DFT results

crystal; space group; system; measured; theory; remark; result
clean (111) surface of iridium; -; W atom (bonded to 6 C) of intact adsorbed W(CO)6, θ = 0.98 nm⁻²; -; r2SCAN+rVV10; at best metastable, as a reacted form is lower; "distance from W to its nearest bonded C neighbour 2.01 Å; max. W-C bond distance 2.18 Å; height relative to the topmost heavy atom of the surface before adsorption 2.8 Å"
polar orthorhombic (Pca21) HfO2 with Y on 6.25% of the cation sites and Nb on 6.25% of the cation sites; -; film orientation (001), biaxial strain 0%, alloy model: one Hf28Y2Nb2O64 SQS, domain state: single, tensor axes: 1 = long axis, 3 = P direction from the fluorite reference; -; r2SCAN meta-GGA; not checked against measurements; "elastic constant C44 92 GPa; elastic constant C55 87 GPa; elastic constant C66 129 GPa"
Ga-substituted CaTiO3 perovskite (2 Ga replacing Ti, 1 O vacancy, 8-f.u. cell); -; lowest-energy configuration found, zero stress, space group Pm, pseudocubic axes a ≤ b ≤ c, single-domain response at 0 K and constant strain; -; r2SCAN+rVV10 with PBEsol's Born charges and ε∞; "this method missed its lab check; functionals disagree over twofold along one direction; the cell is polar, so this may be a frozen ferroelectric's response; r2SCAN+rVV10 overestimates undoped CaTiO3's permittivity"; "min. principal dielectric constant (static) 75.7; second-largest principal static dielectric constant 82.1; largest principal zero-frequency dielectric constant 197"
gas-phase dissociation InMePh⁺ → InPh⁺ + CH3; -; -; -; ωB97M-V//ωB97X-D3(BJ); not checked against measurements; ΔE_diss(0 K) 2.67 eV
monoclinic (P21/c) Hf0.5Zr0.5O2 with Gd on 6.25% of the cation sites and compensating vacancies on 1.56% of the O sites; -; clamped to the polar phase's (001) plane at +3% biaxial strain, in its own lowest orientation, one quasi-random Hf15Zr15Gd2O63 cell; -; r2SCAN+rVV10; -; "average volume per cation 35.76 Å3; in-plane film stress, averaged over the two in-plane directions (tensile > 0) 3.7 GPa"
clean RuAl(110); -; C atom (bonded to 2 H, C and Al) of intact adsorbed AlEt3, θ = 1.00 nm⁻²; -; PBEsol ΔSCF on r2SCAN+rVV10 geometries; not checked against measurements; core-level C 1s binding-energy shift (relative to C bonded to 2 H, C and Al in gaseous AlEt3, after adding the adsorbate-free surface's work function) -1.14 eV
borophosphosilicate glass (Si28B6P4O75, B:P:Si = 3:2:14); -; one CO2 molecule, at the bottleneck window of one cell, a ring made up of 4 Si, 1 B, 2 P and 7 O, centered 1.7 Å from the nearest atom of the guest-free glass, shortest contact r(C···O) = 2.40 Å; -; rev-vdW-DF2 on r2SCAN+rVV10 geometries; "not checked against measurements; the glass is a bond-switching model"; "overall permeation barrier along the optimal minimum-energy path (MEP) through the glass, referenced to the isolated gas species 1.53 eV; activation energy for diffusion, from the most stable site to the top of the easiest path through the glass 1.83 eV"
amorphous Al2O3 with 7.2 OH per nm²; -; bis(ethylcyclopentadienyl)ruthenium adsorbed, 1.11 nm² cell, gas at 10 Pa; -; transition-state theory on ωB97M-V//r2SCAN+rVV10; "not checked against measurements; includes a surface proton's move; one patch of a glass that a learned potential made; the slab has a lower form"; log10 of the equilibrium fractional coverage by the intact molecule at 250 °C, ignoring reactions -2.8
2H-tungsten(IV) selenide; -; B atom occupying a W lattice site (B_W), each chemical potential set to the energy per atom of the pure element; -; r2SCAN+rVV10 with HSE06 band edges; not checked against measurements; "formation energy (E_F = E_g/2) 4.74 eV; thermodynamically stable charge state at E_F = E_VBM + E_g/2 -1 e"
Y3In5; Cmcm; r²SCAN geometry, b < a < c setting; -; LAK; -; areal ballistic conductance for transport normal to the (111) plane 0.313 ×10¹⁵ S/m²
cobalt monosilicide (CoSi); P213; (310) slab, outer planes as cut: Co/Si/Co/Co at depths of 0.0/0.3/0.4/0.5 Å; CoSi (P213): work function 4.87 eV (polycrystal); RPBE//rev-vdW-DF2; not checked against measurements; E_vac − E_F 4.3 eV
bare C54 TiSi2(001) surface; -; "tetrakis(dimethylamido)hafnium adsorbed on a full inhibitor layer of acetylacetone (enol) (bound by Hacac → C5H7O2* + H*; 2.6 per nm²), less one molecule per cell,, in-plane cell area 1.57 nm²"; -; rev-vdW-DF2//r2SCAN+rVV10; "not checked against measurements; the slab has a lower form"; adsorption energy for molecular (undissociated) adsorption, negative if favourable -2.07 eV
polar orthorhombic (Pca21) ZrO2 with Sc on 12.5% of the cation sites and Ta on 12.5% of the cation sites; -; fully relaxed, single Zr24Sc4Ta4O64 SQS; -; r2SCAN+rVV10; -; "average Bader charge per Sc atom 2.13 e; average Bader charge per Zr atom 2.69 e; average Bader charge per Ta atom 3.04 e; average Bader charge per O atom -1.33 e"
amorphous InGaZnO4 generated with a cooling rate of 270 K/ps; -; 24 Ga atoms, no defects, quench #1; -; r2SCAN meta-GGA; "such values missed their lab check; a learned potential made the glass"; "mean absolute ⁷¹Ga quadrupolar coupling constant C_Q over all sites 16.6 MHz; average magnitude of C_Q(⁷¹Ga) for the 18 Ga atoms bonded to 4 O 18.3 MHz; average magnitude of C_Q(⁷¹Ga) for the 5 Ga atoms bonded to 5 O 12.6 MHz"
gaseous CoCl(NH2); -; name: amidochlorocobalt; -; ωB97M-V//ωB97X-D3(BJ); -; "contribution of cobalt 3d atomic orbitals to the molecular orbital holding the excess electron in the relaxed anion 62 %; contribution of cobalt 4s atomic orbitals to the molecular orbital holding the excess electron in the relaxed anion 34 %; rms radius of the added electron's orbital at the anion equilibrium geometry 1.4 Å"
gaseous GeH2(OMe); -; name: dihydrido(methoxo)germanium; -; ωB97M-V//ωB97X-D3(BJ); not checked against measurements; "vertical ionisation energy (VIE) 8.28 eV; first adiabatic ionization energy 7.25 eV; electron affinity at the fixed neutral geometry 1.03 eV; adiabatic electron affinity 1.86 eV; anion VDE 2.55 eV"